orthorhombic Mo2MnB2 [Immm, no. 71] was studied in r²SCAN, where its bare plasma frequency ωpl equals 4.55 eV, its root-mean-square Fermi velocity equals 4.23 ×10⁵ m/s, its ρ0λ product equals 10.9 ×10⁻¹⁶ Ω m², its ħω_p,min equals 4.43 eV, its Drude plasma energy (maximum over directions) equals 4.75 eV and its resistivity scaling figure of merit ρλ for the best axis equals 9.93 ×10⁻¹⁶ Ω m².

rhombohedral Th2Ni7 [R-3m, no. 166] was studied in r²SCAN, where its bare plasma frequency ωpl equals 2.14 eV, its root-mean-square Fermi velocity equals 1.83 ×10⁵ m/s, its ρ0λ product equals 24.4 ×10⁻¹⁶ Ω m², its ħω_p,min equals 2.02 eV, its Drude plasma energy (maximum over directions) equals 2.35 eV and its resistivity scaling figure of merit ρλ for the best axis equals 21.5 ×10⁻¹⁶ Ω m².

tetragonal Ba4CaMg [P4/mmm, no. 123] was studied in r²SCAN, where its bare plasma frequency ωpl equals 1.69 eV, its root-mean-square Fermi velocity equals 2.53 ×10⁵ m/s, its ρ0λ product equals 45.8 ×10⁻¹⁶ Ω m², its ħω_p,min equals 1.07 eV, its Drude plasma energy (maximum over directions) equals 1.92 eV and its resistivity scaling figure of merit ρλ for the best axis equals 36.2 ×10⁻¹⁶ Ω m².

Within r²SCAN, Ni12AlSn3 [P4/mmm] is found to have a bare plasma frequency ωpl of 1.93 eV, a root-mean-square Fermi velocity of 1.86 ×10⁵ m/s, a ρ0λ product of 29.3 ×10⁻¹⁶ Ω m², a ħω_p,min of 1.52 eV, a Drude plasma energy (maximum over directions) of 2.11 eV and a resistivity scaling figure of merit ρλ for the best axis of 24.2 ×10⁻¹⁶ Ω m².